[r²SCAN] titanium substituting for Sc at the Σ3 (112)[1-10] symmetric tilt grain boundary in L1₂ Al₃Sc, 1.22 solute atoms per nm²: nearest-neighbor Ti-Al distance (shortest) = 2.70 angstrom, Bader charge q_B of the Ti impurity = 0.86 e, Δδ_n (normal expansion, relative to clean GB) = -0.06 angstrom